Simulation summary

Q: What does GGA-PBEsol give for BaScSnF (P4/nmm)?
A: The lowest optical-branch frequency at the BZ center (negative for an imaginary mode) is 55.85 cm⁻¹.

Task: estimate the vdW-DF3-opt2 result for MgZnS2 (P-4m2) (biaxial ε_∥ = +1.5%, (001) plane).
Answer: lowest optical-branch frequency at the BZ center (negative for an imaginary mode) 104.4 cm⁻¹

Q: What does GGA-PBEsol give for Ca2PdAu3In2 (P3m1)?
A: The lowest optical-branch frequency at the BZ center (negative for an imaginary mode) is 50.94 cm⁻¹.

Q: What does CHGNet 0.3.0 (machine-learned potential) give for FeGeO3 (Cmcm)?
A: The lowest optical-branch frequency at the BZ center (negative for an imaginary mode) is -88.86 cm⁻¹.

Task: estimate the SevenNet-0 (machine-learned potential) result for Ba9Ge4O (I4/m).
Answer: lowest optical-branch frequency at the BZ center (negative for an imaginary mode) 14.49 cm⁻¹

Task: estimate the r2SCAN+rVV10 result for TiPt2Se5Te (P3m1).
Answer: lowest optical-branch frequency at the BZ center (negative for an imaginary mode) 22.78 cm⁻¹

Task: estimate the HSE result for Sb2B2P3As (P3m1).
Answer: lowest optical-branch frequency at the BZ center (negative for an imaginary mode) 15.69 cm⁻¹

Task: estimate the SevenNet-l3i5 (machine-learned potential) result for V2PdSi2 (P4/mbm).
Answer: lowest optical-branch frequency at the BZ center (negative for an imaginary mode) 110.0 cm⁻¹

Task: estimate the PET-MAD-S 1.6 (machine-learned potential) result for SnCd4SeTe4 (I4/mmm).
Answer: lowest optical-branch frequency at the BZ center (negative for an imaginary mode) -57.72 cm⁻¹

Q: What does EAM (force field) give for Ni2AgCu4 (Imm2)?
A: The lowest optical-branch frequency at the BZ center (negative for an imaginary mode) is 59.39 cm⁻¹.

Q: What does HSE give for tetragonal CaTiO3 perovskite (+1.5% strain applied along the [110] axis)?
A: The lowest optical-branch frequency at the BZ center (negative for an imaginary mode) is -146.5 cm⁻¹.

Task: estimate the PET-OMAD-S+D3(BJ) (machine-learned potential) result for C13H16Ru (P-1) (under an applied pressure of 8 GPa).
Answer: lowest optical-branch frequency at the BZ center (negative for an imaginary mode) 79.63 cm⁻¹

Task: estimate the SevenNet-0 (machine-learned potential) result for TiGaBr6 (R-3).
Answer: lowest optical-branch frequency at the BZ center (negative for an imaginary mode) -26.66 cm⁻¹

Q: What does GGA-PBEsol give for Li2HgGeS2Se2 (Fmm2)?
A: The lowest optical-branch frequency at the BZ center (negative for an imaginary mode) is 38.52 cm⁻¹.

Task: estimate the MACE-MPA-0 (machine-learned potential) result for Ca2RuCu3O6 (C2/m).
Answer: lowest optical-branch frequency at the BZ center (negative for an imaginary mode) 44.20 cm⁻¹

Q: What does GGA-PBEsol give for InGaPAs (Pmn2_1)?
A: The lowest optical-branch frequency at the BZ center (negative for an imaginary mode) is 60.15 cm⁻¹.

Q: What does PET-MAD-S 1.6 (machine-learned potential) give for Hg2MgSTe2 (I-4m2)?
A: The lowest optical-branch frequency at the BZ center (negative for an imaginary mode) is 20.09 cm⁻¹.

Task: estimate the PET-OMat-S (machine-learned potential) result for Fe2ZrGa2 (I4/mmm).
Answer: lowest optical-branch frequency at the BZ center (negative for an imaginary mode) 111.4 cm⁻¹

Task: estimate the CHGNet 0.3.0 (machine-learned potential) result for Ba2CaMnO6 (Fm-3m).
Answer: lowest optical-branch frequency at the BZ center (negative for an imaginary mode) 77.91 cm⁻¹

Q: What does MACE-MPA-0 (machine-learned potential) give for Hf3Co8Au (R3m)?
A: The lowest optical-branch frequency at the BZ center (negative for an imaginary mode) is 63.20 cm⁻¹.

Task: estimate the GGA-PBEsol result for SrCuGa (P6_3/mmc).
Answer: lowest optical-branch frequency at the BZ center (negative for an imaginary mode) 73.64 cm⁻¹

Task: estimate the GGA-PBEsol result for AuCuSO (R3m).
Answer: lowest optical-branch frequency at the BZ center (negative for an imaginary mode) 95.21 cm⁻¹

Task: estimate the GGA-PBEsol result for Cu2LaYS4 (I-4m2).
Answer: lowest optical-branch frequency at the BZ center (negative for an imaginary mode) -143.8 cm⁻¹

Task: estimate the PET-OMat-S (machine-learned potential) result for SrNiSn2Ge (I4mm).
Answer: lowest optical-branch frequency at the BZ center (negative for an imaginary mode) 78.33 cm⁻¹

Task: estimate the PET-OMat-S (machine-learned potential) result for La2Ni3MnSi4 (P-4m2).
Answer: lowest optical-branch frequency at the BZ center (negative for an imaginary mode) 98.39 cm⁻¹

Task: estimate the MACE-MPA-0 (machine-learned potential) result for LiBa4TaNb2O12 (I4/mmm).
Answer: lowest optical-branch frequency at the BZ center (negative for an imaginary mode) -167.4 cm⁻¹

Task: estimate the PET-OMat-S (machine-learned potential) result for Li3NiH6 (C2/m).
Answer: lowest optical-branch frequency at the BZ center (negative for an imaginary mode) -82.59 cm⁻¹

Task: estimate the PET-OMAD-S+D3(BJ) (machine-learned potential) result for BeCd6S7 (R3).
Answer: lowest optical-branch frequency at the BZ center (negative for an imaginary mode) 51.31 cm⁻¹

Q: What does PET-MAD-S 1.6 (machine-learned potential) give for BaHg2P2 (P-3m1)?
A: The lowest optical-branch frequency at the BZ center (negative for an imaginary mode) is 45.29 cm⁻¹.

Task: estimate the GGA-PBEsol result for BaCoCu2 (R-3m).
Answer: lowest optical-branch frequency at the BZ center (negative for an imaginary mode) 49.89 cm⁻¹

Q: What does DFT-LDA give for MgSn2Br6 (C2/m)?
A: The lowest optical-branch frequency at the BZ center (negative for an imaginary mode) is 39.60 cm⁻¹.

Task: estimate the DFT-LDA result for LaOs2Ge2 (I4/mmm).
Answer: lowest optical-branch frequency at the BZ center (negative for an imaginary mode) 91.48 cm⁻¹